DFT results

Formula	Symmetry	System	Theory	Result
SnNi₂Ti₂	P4₂/mnm, tetragonal	(100) slab, 6.7 Å film	HISS	electron work function 3.76 eV
Mn₃P	I4̄, tetragonal	(110) slab, 12.4 Å film	DFT-r2SCAN	average DOS within approximately ±0.2 eV of the Fermi level 0.514 states/eV per atom; electron spin polarization in an energy window around E_F -24.24 %; maximum local spin moment 3.600 μB